DFT results

Q: What does LDA give for a neutral Rh-on-Ga antisite (RhGa) in Mg<sub>3</sub>RhPd<sub>2</sub>Ga<sub>3</sub> [P-62m] (simulation box of 27 atoms)?
A: The density of states within about 0.4 eV of the Fermi level is 0.439 states/eV per atom.

Task: estimate the rVV10 result for WMoS2Se2 [P2/m].
Answer: formation energy -0.7 eV/atom

Q: What does r²SCAN give for Hf<sub>2</sub>AlSi<sub>2</sub> [Immm]?
A: The volume is 17 Å³/atom.

Task: estimate the PBEsol result for a (100)-oriented slab of BaAg<sub>3</sub>In (ca. 8 Å thick, outermost silver exchanged for gold).
Answer: work function 3.6 eV

Q: What does r2SCAN+D3(BJ) give for a neutral C interstitial (C<sub>i</sub>) in Ti<sub>3</sub>Pd<sub>2</sub>Al<sub>2</sub> [R-3m] (simulation box of 28 atoms)?
A: The density of states within about 0.4 eV of the Fermi level is 0.534 states/eV per atom, the spin polarisation near the Fermi level is 22.64 %, the net spin moment of the cell is 14.69 μB and the largest spin moment on one atom is 1.174 μB.

Q: What does r2SCAN+SOC give for the (010) surface of Ti2NbMo3 [Amm2] (8.7 Å film)?
A: The density of states within about 0.2 eV of the Fermi level is 1.219 states/eV per atom.

Task: estimate the HSE06 result for the (100) W<sub>7</sub>Mo<sub>5</sub> surface [C2/m] (20.0 Å thin film).
Answer: computed band gap 0.0 eV

Task: estimate the HISS result for the (100) surface plane of cobalt digermanide (CoGe<sub>2</sub>) [C2/m] (14.4 Å thin film).
Answer: work function 4.7 eV